clean Mo(110) surface, reaction MoF6 → MoF5* + F* at a full inhibitor layer of pyridine (bound by pyridine → C5H4N* + ½ H2; 4.6 per nm²), cell footprint 1.54 nm² / rev-vdW-DF2//r²SCAN+rVV10 (remark: not checked against measurements) / reaction energy to the adsorbed products, relative to the separated reactants: -0.78 eV
bare cubic TaN(100), distorted, reaction Hf(NO3)4 → HfN2O7* + NO2* + NO3* (in which further bonds part too), 1.54 nm² cell / optB88-vdW//r²SCAN+rVV10 (remark: not checked against measurements; a structure isn't fully relaxed; its electronic state is in doubt; other bonds change too; the ideal slab's distortion is peculiar to this cell) / reaction energy to the adsorbed products, relative to the separated reactants: -13.57 eV
amorphous MoO3 with 4.1 OH per nm² (a model of molybdenum's native oxide), carrying the product of Mo(cht)(CO)3 → Mo(cht)(CO)2* + CO, reaction Mo(cht)(CO)2* + H2 → Mo(cht)(CO)(H2)* + CO, cell footprint 1.46 nm² / r²SCAN+rVV10 (remark: not checked against measurements; one patch of a glass that a learned potential made; the precursor's own reaction is doubtful) / ΔE, separated reactants → separated products: 0.98 eV
clean a-HfO₂ surface, reaction Mo(CO)6 → Mo(CO)5* + CO, cell footprint 1.19 nm² / rev-vdW-DF2//r²SCAN+rVV10 (remark: not checked against measurements; one patch of a glass that a learned potential made) / reaction energy to the adsorbed products, relative to the separated reactants: -0.45 eV / ΔE, separated reactants → separated products: -0.28 eV
clean W(110) surface, reaction WF6 → WF5* + F* at a full inhibitor layer of acetylacetone (enol) (bound by Hacac → C5H7O2* + ½ H2; 2.7 per nm²), less one molecule per cell,, cell footprint 1.48 nm² / r²SCAN+rVV10 (remark: not checked against measurements) / reaction energy to the adsorbed products, relative to the separated reactants: -4.29 eV
clean Ta(110) surface, reaction SiMe3(NMe2) → C5H14NSi* + H* (by C-H scission; SiMe3(NMe2) = (dimethylamino)trimethylsilane), cell footprint 1.23 nm² / optB88-vdW//r²SCAN+rVV10 (remark: not checked against measurements) / reaction energy from the separated reactants to the adsorbed products, with the surface annealed: -2.31 eV
Cl/NH-terminated β-Si₃N₄(0001) (6.0 Cl nm⁻², 6.0 NH nm⁻²), reaction Cl* + Hf(NMe2)4 → NMe2* + HfCl(NMe2)3 (Hf(NMe2)4 = tetrakis(dimethylamido)hafnium), cell footprint 1.50 nm² / ωB97M-V//r²SCAN+rVV10 (remark: not checked against measurements) / reaction energy to the adsorbed products, relative to the separated reactants: -1.58 eV / ΔE, separated reactants → separated products: -0.94 eV / energy required to desorb the gaseous product: 0.64 eV
amorphous SiO₂ surface bearing 4.1 OH groups per nm², reaction [C8H17O3P]H* + Hf(NMe2)4 → [C8H17O3P]Hf(NMe2)3* + HNMe2 (Hf(NMe2)4 = tetrakis(dimethylamido)hafnium) at a full inhibitor layer of octylphosphonic acid (bound by OctPO3H2 + OH* → PC8H18O3* + H2O; 4.1 per nm²), cell footprint 1.45 nm² / optB88-vdW//r²SCAN+rVV10 (remark: not checked against measurements; a product has no bond to the surface, and might desorb; one patch of a glass that a learned potential made; other bonds change too; the slab has a lower form) / ΔE, separated reactants → separated products: -0.92 eV
clean TiN(100), reaction C2F3O2* → C2F3O* + O* at a full inhibitor layer of CF3COOH (bound by CF3COOH → C2O2F3* + ½ H2; 5.6 per nm²), cell footprint 1.78 nm² / RPBE//r²SCAN+rVV10 (remark: r2SCAN+rVV10 missed its lab check on layers' densities and losses; the products may lie far above their lowest places) / E_rxn, adsorbed final state: 2.62 eV
Si₀.₅Ge₀.₅(100)-(2×1):H (1 H per dimer atom), reaction Si-H* + SiCl4 → Si-Cl* + SiHCl3, cell footprint 1.22 nm² / rev-vdW-DF2//r²SCAN+rVV10 (remark: not checked against measurements; one random arrangement of the alloy) / reaction energy to the adsorbed products, relative to the separated reactants: -0.43 eV / ΔE, separated reactants → separated products: -0.13 eV / energy required to desorb the gaseous product: 0.30 eV
amorphous Al₂O₃ surface bearing 7.2 OH groups per nm², reaction Mo(CO)6 → Mo(CO)5* + CO at a full inhibitor layer of octylphosphonic acid (bound by OctPO3H2 → OctPO3H2*; 4.5 per nm²), less one molecule per cell,, cell footprint 1.11 nm² / ωB97M-V//r²SCAN+rVV10 (remark: not checked against measurements; one patch of a glass that a learned potential made; the reference layer relaxed to a lower form; the slab has a lower form) / reaction energy to the adsorbed products, relative to the separated reactants: 0.86 eV
dimerized Si(100)-(2×1) slab bearing one NH₂ per dimer along one side of the row and one H per dimer along the other, reaction [C4H9S]* + HfCl4 → Cl* + [C4H9S]HfCl3 at a full inhibitor layer of butanethiol (bound by BuSH + NH2* → C4H9S* + NH3; 3.4 per nm²), less one molecule per cell,, cell footprint 1.18 nm² / r²SCAN+rVV10 (remark: not checked against measurements) / reaction energy to the adsorbed products, relative to the separated reactants: -0.70 eV
hydroxylated hexagonal La2O3(0001), with 10.0 OH per nm², reaction Ru(tmm)(CO)3 → RuC7H6O3* (in which the surface's O-H bond parts; Ru(tmm)(CO)3 = tricarbonyl(trimethylenemethane)ruthenium) at a full inhibitor layer of butanethiol (bound by BuSH + OH* → C4H9S* + H2O; 5.8 per nm²), less one molecule per cell,, 1.20 nm² cell / rev-vdW-DF2//r²SCAN+rVV10 (remark: not checked against measurements; other bonds change too; the slab has a lower form; the surface has many forms, and lower ones may exist) / reaction energy to the adsorbed products, relative to the separated reactants: 1.70 eV
adsorbate-free (111) surface of CoSi₂ whose outermost trilayer is Si-Co-Si, reaction [C6H6N]* + MoCl5 → Cl* + [C6H6N]MoCl4 at a full inhibitor layer of aniline (bound by aniline → C6H6N* + H*; 3.6 per nm²), cell footprint 1.10 nm² / rev-vdW-DF2//r²SCAN+rVV10 (remark: not checked against measurements) / reaction energy to the adsorbed products, relative to the separated reactants: 0.71 eV / ΔE, separated reactants → separated products: 0.03 eV
clean Pt(111) surface, reaction C4H10O3P* + H2O → BuPO3H2 + OH* at a full inhibitor layer of butylphosphonic acid (bound by BuPO3H2 → PC4H10O3* + ½ H2; 4.8 per nm²), cell footprint 1.67 nm² / RPBE//r²SCAN+rVV10 (remark: r2SCAN+rVV10 missed its lab check on layers' densities and losses; other bonds change too) / ΔE, separated reactants → separated products: 0.60 eV / energy required to desorb the gaseous product: -0.48 eV
wurtzite CoO(0001) with 5.7 bridging OH per nm² (a model of cobalt's native oxide), reaction C3H9OSi* + H2O → C3H10OSi + OH* at a full inhibitor layer of (dimethylamino)trimethylsilane (bound by SiMe3(NMe2) + H* → SiC3H9* + C2H7N; 2.8 per nm²), 1.40 nm² cell / HSE06-D3(BJ)//r²SCAN+rVV10 (remark: r2SCAN+rVV10 missed its lab check on layers' densities and losses) / reaction energy to the adsorbed products, relative to the separated reactants: -0.09 eV / ΔE, separated reactants → separated products: 0.99 eV / energy of the separated products relative to the separated reactants, with surface annealing: 0.84 eV / energy required to desorb the gaseous product: 1.07 eV